Within r2SCAN, cubic ruthenium in Fm-3m (compressive loading in the [111] direction, uniaxial stress state) is found to have a transverse strain perpendicular to the loading direction and to [1-10] at 0.8% compressive strain of 0.2 %, a transverse strain perpendicular to the loading direction and to [1-10] at 2% compressive strain of 0.4 % and a transverse strain perpendicular to the loading direction and to [1-10] at 4% compressive strain of 0.9 %.

cubic ruthenium monosilicide in Pm-3m (under [211] uniaxial tensile stress) was studied in r2SCAN (remark: past the first instability in r2SCAN), where its lateral strain normal to both the tensile axis and [01-1] at 7.5% elongation equals -2.2 %, its lateral strain normal to both the tensile axis and [01-1] at 10% elongation equals -2.7 %, its lateral strain normal to both the tensile axis and [01-1] at 12.5% elongation equals -3.0 %, its lateral strain normal to both the tensile axis and [01-1] at 15% elongation equals -3.3 %, its lateral strain normal to both the tensile axis and [01-1] at 17.5% elongation equals -3.7 % and its lateral strain normal to both the tensile axis and [01-1] at 20% elongation equals -4.0 %.